First-principles data

Q: What does DFT-LDA give for a nanosheet of GeAs2STe3?
A: The mean distance to the nearest neighbour is 2.723 Å, the height between the outermost atoms is 9.890 Å, the lattice constant a is 3.901 Å and the mean distance from the As site to its 6 nearest neighbours is 2.734 Å.

Task: estimate the DFT (PBEsol) result for Au2Nb3S6Te (Amm2) (on the lattice of Ag2Nb3S6Te).
Answer: mean distance to the nearest neighbour 2.466 Å and mean distance from the Au site to its 2 nearest neighbours 2.464 Å

Q: What does DFT (PBEsol) give for LiScTe4 (P21/c) (+1.5% shear strain between [010] and [001])?
A: The mean distance to the nearest neighbour is 2.818 Å, the shortest distance from Li to its first shell of neighbours is 2.865 Å and the longest distance from Li to its first shell of neighbours is 2.950 Å.

Task: estimate the DFT (PBE) result for a nanosheet of AuCuO4Cl2.
Answer: mean distance to the nearest neighbour 1.734 Å, height between the outermost atoms 2.743 Å, lattice constant a 3.954 Å, lattice constant b 7.122 Å and mean distance from the Cl site to its 2 nearest neighbours 2.358 Å

Task: estimate the r2SCAN meta-GGA result for Ag6InSi (P4/mmm) (+1.5% biaxial strain in the (001) plane, other dimensions held).
Answer: mean distance to the nearest neighbour 2.894 Å, shortest distance from In to its first shell of neighbours 2.963 Å and longest distance from In to its first shell of neighbours 3.000 Å

Task: estimate the DFT (PBEsol) result for lutetium niobate (P2/c) (on the lattice of InNbO4).
Answer: mean distance to the nearest neighbour 1.942 Å and mean distance from the Lu site to its 6 nearest neighbours 2.206 Å

Task: estimate the DFT (PBE) result for a nanosheet of ordered MoSeTe0.5S0.5 (+3% biaxial strain in its plane).
Answer: mean distance to the nearest neighbour 2.565 Å, height between the outermost atoms 3.746 Å, shortest distance from Te to its first shell of neighbours 2.812 Å and longest distance from Te to its first shell of neighbours 2.839 Å

Task: estimate the DFT (PBE) result for InBP2 (R3m) (on the lattice of GaBP2).
Answer: mean distance to the nearest neighbour 2.050 Å and mean distance from the In site to its 4 nearest neighbours 2.366 Å

Q: What does PBE+D3(BJ) give for Mo3SnS8 (Imm2) (+2.25% biaxial strain in the (010) plane, other dimensions held)?
A: The mean distance to the nearest neighbour is 2.440 Å, the shortest distance from S to its first shell of neighbours is 2.407 Å and the longest distance from S to its first shell of neighbours is 2.614 Å.

Q: What does DFT-LDA give for Ba2TiSnO6 (P4/mmm) (-3% biaxial strain in the (110) plane, other dimensions held)?
A: The mean distance to the nearest neighbour is 2.106 Å, the shortest distance from Ti to its first shell of neighbours is 1.879 Å and the longest distance from Ti to its first shell of neighbours is 1.987 Å.

Task: estimate the DFT (PBE) result for NbNO (I41md) (+2% uniaxial strain along [110], other dimensions held).
Answer: mean distance to the nearest neighbour 1.943 Å, shortest distance from Nb to its first shell of neighbours 1.919 Å and longest distance from Nb to its first shell of neighbours 2.100 Å

Q: What does DFT (PBE) give for a nanosheet of Bi3AsSe6 (+4.8% uniaxial strain along a shortest lattice vector, other dimensions held)?
A: The mean distance to the nearest neighbour is 2.800 Å, the height between the outermost atoms is 6.840 Å, the shortest distance from As to its first shell of neighbours is 2.478 Å and the longest distance from As to its first shell of neighbours is 3.208 Å.

Q: What does DFT (PBE) give for Au2Cu (P-3m1) (+1.5% biaxial strain in the (0001) plane, other dimensions held)?
A: The mean distance to the nearest neighbour is 2.698 Å, the shortest distance from Au to its first shell of neighbours is 2.698 Å and the longest distance from Au to its first shell of neighbours is 3.018 Å.

Q: What does DFT (PBEsol) give for a nanosheet of In3Al2GaO6?
A: The mean distance to the nearest neighbour is 1.957 Å, the height between the outermost atoms is 4.380 Å, the lattice constant a is 5.503 Å and the mean distance from the O site to its 3 nearest neighbours is 2.022 Å.

Task: estimate the DFT (PBEsol) result for yttrium nitride (Fm-3m) (on the lattice of ScN).
Answer: mean distance to the nearest neighbour 2.236 Å and mean distance from the Y site to its 6 nearest neighbours 2.236 Å

Task: estimate the DFT (PBEsol) result for Pb3Si3P8 (P-6) (on the lattice of Ge3Si3P8).
Answer: mean distance to the nearest neighbour 2.415 Å and mean distance from the Pb site to its 4 nearest neighbours 2.756 Å

Q: What does r2SCAN meta-GGA give for Ru4Pt (P-3m1) (-3% biaxial strain in the (0001) plane, other dimensions held)?
A: The mean distance to the nearest neighbour is 2.602 Å, the shortest distance from Pt to its first shell of neighbours is 2.635 Å and the longest distance from Pt to its first shell of neighbours is 2.873 Å.

Task: estimate the r2SCAN meta-GGA result for antiperovskite Sc3BPb (+1.5% shear strain between [110] and [001]).
Answer: mean distance to the nearest neighbour 2.526 Å, shortest distance from B to its first shell of neighbours 2.336 Å and longest distance from B to its first shell of neighbours 2.336 Å

Q: What does DFT (PBEsol) give for Fe2Mn (I4/mmm) (-4.5% uniaxial strain along [110], other dimensions held) (remark: doubtful)?
A: The mean distance to the nearest neighbour is 2.374 Å, the shortest distance from Fe to its first shell of neighbours is 2.374 Å and the longest distance from Fe to its first shell of neighbours is 2.492 Å.

Task: estimate the DFT (PBE) result for vacancy-ordered double perovskite potassium hexabromostannate (Fm-3m) (-1.5% biaxial strain in the (110) plane, other dimensions held).
Answer: mean distance to the nearest neighbour 2.893 Å, shortest distance from Sn to its first shell of neighbours 2.638 Å and longest distance from Sn to its first shell of neighbours 2.641 Å

Task: estimate the DFT (PBE) result for WMo (Cmmm) (-3.6% biaxial strain in the (001) plane, other dimensions held).
Answer: mean distance to the nearest neighbour 2.655 Å, shortest distance from Mo to its first shell of neighbours 2.655 Å and longest distance from Mo to its first shell of neighbours 2.711 Å

Q: What does DFT (PBEsol) give for Ge2N2O (Cmc21) (remark: doubtful)?
A: The mean distance to the nearest neighbour is 1.790 Å.

Q: What does DFT (PBE) give for PdNi3Ag2Sn2 (Pm) (+1.5% biaxial strain in the (010) plane, other dimensions held)?
A: The mean distance to the nearest neighbour is 2.703 Å, the shortest distance from Pd to its first shell of neighbours is 2.738 Å and the longest distance from Pd to its first shell of neighbours is 3.217 Å.

Task: estimate the DFT-LDA result for TaNbO5 (Pm) (-1% uniaxial strain along [001]) (remark: doubtful).
Answer: mean distance to the nearest neighbour 1.893 Å and shortest distance from O to its first shell of neighbours 1.834 Å

Q: What does DFT (PBE) give for ZrVN2 (P-6m2) (on the lattice of ZrTiN2)?
A: The mean distance to the nearest neighbour is 2.189 Å and the mean distance from the V site to its 6 nearest neighbours is 2.160 Å.

Q: What does r2SCAN meta-GGA give for Rb2PbGeO4 (C2) (on the lattice of Cs2PbGeO4)?
A: The mean distance to the nearest neighbour is 2.156 Å and the mean distance from the Rb site to its 4 nearest neighbours is 3.050 Å.

Task: estimate the r2SCAN+D3(BJ) result for ordered InTe0.375Se0.375S0.25 (Pm) (+2% biaxial strain in the (001) plane, other dimensions held).
Answer: mean distance to the nearest neighbour 2.684 Å, shortest distance from Se to its first shell of neighbours 2.688 Å and longest distance from Se to its first shell of neighbours 2.712 Å

Q: What does DFT (PBEsol) give for Nb2CN (P4/mmm) (+0.75% shear strain between [110] and [001])?
A: The mean distance to the nearest neighbour is 2.206 Å, the shortest distance from N to its first shell of neighbours is 2.206 Å and the longest distance from N to its first shell of neighbours is 2.207 Å.

Task: estimate the r2SCAN meta-GGA result for a nanosheet of InSbTe2Se (on the lattice of BiSbTe2Se).
Answer: mean distance to the nearest neighbour 2.922 Å, height between the outermost atoms 6.852 Å and mean distance from the In site to its 6 nearest neighbours 2.949 Å

Task: estimate the DFT (PBEsol) result for AlB3N4 (Pm) (+3.6% shear strain between [100] and [010]).
Answer: mean distance to the nearest neighbour 1.538 Å, shortest distance from Al to its first shell of neighbours 1.821 Å and longest distance from Al to its first shell of neighbours 1.947 Å

Q: What does DFT (PBEsol) give for Lu2Zn17 (R-3m) (+2.4% biaxial strain in the (0001) plane, other dimensions held)?
A: The mean distance to the nearest neighbour is 2.594 Å, the shortest distance from Zn to its first shell of neighbours is 2.535 Å and the longest distance from Zn to its first shell of neighbours is 3.158 Å.

Task: estimate the DFT (PBEsol) result for TmAs (Fm-3m) (on the lattice of TmSb).
Answer: mean distance to the nearest neighbour 3.058 Å and mean distance from the As site to its 6 nearest neighbours 3.058 Å